## KSn2I5 (I4/mcm)
r2SCAN+rVV10 results
average Bader volume of K: 23.0 Å³
average Bader volume of Sn: 25.4 Å³
average Bader volume of I: 45.6 Å³

## Fr5Br4Cl (Immm)
r2SCAN+SOC results
r2SCAN Eg w/ SOC: 4.26 eV

## Fe2NbSn (Fm-3m)
r²SCAN results
mean atomic volume: 14.9 A^3/atom

## Bi2SbTe3 (P-3m1)
r2SCAN+rVV10 results
number of electrons in occupied 5p states per Sb atom: 2.8
number of electrons in occupied 5s states per Te atom: 1.9
mean energy of the filled tellurium 5s states measured from the Fermi level: -11.51 eV
number of electrons in occupied 5p states per Te atom: 4.3
mean energy of the filled tellurium 5p states measured from the Fermi level: -3.02 eV

## cubic palladium diselenide
r²SCAN results
Vzz at the Se nucleus: 31.7 ×10²¹ V/m²
EFG asymmetry parameter η at the Se site: 0.00

## Ba6P2N (P21/c)
r2SCAN+rVV10 results
Vzz at the P nucleus: -1.77 ×10²¹ V/m²
EFG asymmetry parameter η at the P site: 0.95
Vzz at the N nucleus: 1.19 ×10²¹ V/m²
EFG asymmetry parameter η at the N site: 0.97
size of the N NMR quadrupolar coupling CQ: 0.586 MHz
highest nuclear quadrupole resonance frequency of nitrogen: 0.581 MHz

## Ti5NbC6 (C2/m)
r²SCAN results
⟨ε2^inter⟩ (800–2500 nm): 9.7

## HgCd2Se3 (Cc)
r2SCAN+rVV10 results
mh at 16° to the (001) plane normal: 0.67 m₀
m* of holes at 16° from the a-axis: 0.73 m₀
effective hole mass parallel to b: 0.78 m₀